Simulation summary

Within DFT-LDA, GeS2Sb2Te2 (space group No. 160) is found to have a formation energy of -0.2 eV per atom.

Within r2SCAN+D3(BJ), a Ta substitutional on W (Ta_W) (site 3 of 4) in S3Te5W4 (space group No. 6) (dopant: Ta, 25%) is found to have a lattice constant a of 6.070 Å, a lattice constant b of 3.340 Å, a lattice constant c of 14.32 Å, a mean distance from the doped site to its 8 nearest neighbours of 2.750 Å and a change in volume per atom of 0.795 %.

Within GGA-PBEsol, the (11-20) surface of MgCdZnO3 (space group P3m1) (6.2 Å film) is found to have an ionization potential of 5.2 eV.

Within r2SCAN+D3(BJ), Cl substituting for S (next to 3 Mo) in TiMoS2Te2 (space group P3m1) (1 in 8) is found to have a substitution energy of 0.5 eV.

Within PBE+D3(BJ), W4Se7Te (space group P3m1) is found to have a lattice constant a of 3.303 Å and a lattice constant c of 25.79 Å.

BaAlSi (space group P-6m2) was studied in MACE-MPA-0 (machine-learned potential), where its volume equals 27 Å³ per atom.

Within GGA-PBEsol, WSiC2 (space group P3m1) (remark: without LO-TO splitting) is found to have a highest zone-center phonon frequency of 780 cm⁻¹.

A neutral vacant Re site (Va_Re) (site 2 of 2) in MgZn2-type Re2Zr (supercell of 36 atoms, under zirconium-rich conditions) was studied in PET-MAD-S 1.6 (machine-learned potential), where its formation energy equals 1.7 eV.

Within GGA-PBEsol, a neutral vacant Ga site (Va_Ga) (site 1 of 2) in AlGa2Sb3 (space group No. 156) (pure-element reservoirs, 24-atom supercell) (remark: doubtful: it includes the strain energy of another functional's geometry) is found to have a formation energy of 2.3 eV.

A Pb substitutional on Bi (Pb_Bi) (site 2 of 2) in AlBi2FeO6 (space group No. 146) (site fraction 1/8) was studied in GGA-PBEsol (remark: not the ground state), where its net spin moment of the cell equals 19 μB and its largest spin moment on one atom equals 3.937 μB.

Within GGA-PBEsol, Al5As4P (space group No. 44) is found to have a formation energy of -0.5 eV per atom.

Within PBE+D3(BJ), Bi2ClIS2 (space group No. 31) is found to have a formation energy of -0.7 eV per atom.